DFT results

With r2SCAN, we obtain for Cu substituting for Co at the coincidence interface of Si-terminated CoSi2(111) with Ti(0001) (area per solute 0.86 nm², surface cell ratio 7:12, relative rotation 10.9°, residual Ti strain -2.2% / -2.2%) (remark: not checked against measurements; an idealized interface, with no sites tried inside the Ti; the partner has distorted; the fracture surfaces are metastable; the host has moments that may be an artifact; the interface was relaxed in a higher electronic state; the conductor would break within itself first) a free-surface segregation energy from a substitutional site in bulk CoSi2 (negative if bound) (solute on the Ti fracture surface) of 0.71 eV.
Calculations on P substituting for Si at the coincidence interface of Si-terminated CoSi2(111) with Ru(0001) (one solute atom per 0.86 nm², matched at 7:13 surface cells, rotated by 5.2°, Ru strained by 2% and 2%) with r2SCAN (remark: not checked against measurements; an idealized interface, with no sites tried inside the Ru; the conductor would break within itself first) yield a free-surface segregation energy from a substitutional site in bulk CoSi2 (negative if bound) (solute on the CoSi2 fracture surface) of -0.88 eV.